DFT results

r²SCAN run on tetragonal InMg2AgS4 (I-42m) (remark: without LO-TO splitting) finished: ω_max(Γ) = 344 cm⁻¹
r²SCAN run on BaGa2B2O7 (Cmcm) (remark: without LO-TO splitting) finished: ω_max(Γ) = 1386 cm⁻¹